Computed values

| compound | space group | system | method | remark | substitution energy [eV] |
|---|---|---|---|---|---|
| tetragonal KCuH₂ | I4̄2d | Mg incorporated on the Cu sublattice, 1 in 8 | PBEsol | - | 1.3 |
| Cr | Pm-3n | Li substituting for Cr (14-fold site), 1 in 32 | r2SCAN-L | doubtful: it includes the strain energy of another functional's geometry | 2.1 |
| β-Ta₂N | - | Na incorporated on the Ta sublattice, 1 in 18 | rev-vdW-DF2 | doubtful: it includes the strain energy of another functional's geometry | 2.5 |
| cubic TiAl₃ | - | In incorporated on the Al sublattice, 1 in 24 | rVV10 | doubtful: it includes the strain energy of another functional's geometry | 1.1 |
| monoclinic Y₃Ag₃Al₈ | C2/m | Si incorporated on the Al sublattice (5-fold site), 1 in 16 | PBEsol | - | 0.0 |
| orthorhombic CaAl₂Se₄ | Cccm | Zn incorporated on the Al sublattice, 1 in 12 | SevenNet-0 (machine-learned potential) | - | 1.3 |
| orthorhombic BaAg₂GeSe₄ | I222 | Sn incorporated on the Ge sublattice, 1 in 4 | PBEsol | - | -0.1 |
| tetragonal Pd₂CuAl₄ | P4/mmm | Cd incorporated on the Al sublattice, 1 in 16 | BEEF-vdW | doubtful: it includes the strain energy of another functional's geometry | 0.9 |
| L10 AuCu | P4/mmm | In incorporated on the Au sublattice, 1 in 16 | PET-OMAD-S (machine-learned potential) | doubtful: it relaxed to a cell whose proportions differ from the given one's by over 8% | 0.1 |
| monoclinic Ga₃Al₂P₂As₃ | Cm | Pb incorporated on the Al sublattice (site 2 of 2), 1 in 6 | HSE06 | doubtful: it includes the strain energy of another functional's geometry | 2.7 |
| tetragonal Sr₂Ca₂SbBiO | I4mm | P incorporated on the Bi sublattice, 1 in 5 | PET-OMat-S (machine-learned potential) | - | -0.4 |
| HfTiMoSi6 | P2 | Ag substituting for Ti, 1 in 4 | r2SCAN | - | 4.1 |
| monoclinic WAlO₄ | C2/m | P incorporated on the O sublattice (site 3 of 3), 1 in 24 | r2SCAN | - | 9.2 |
| Si2GeSn | Fmm2 | In substituting for Si, 1 in 16 | MS1 | doubtful: it includes the strain energy of another functional's geometry | 0.5 |
| MgCdZn2O4 | Pmm2 | Hg substituting for Zn, 1 in 8 | PET-OMAD-S (machine-learned potential) | - | 2.5 |
| triclinic CuNb₂O₆ | P1̄ | Au incorporated on the Cu sublattice, 1 in 4 | HSE06 | not the ground state | 2.3 |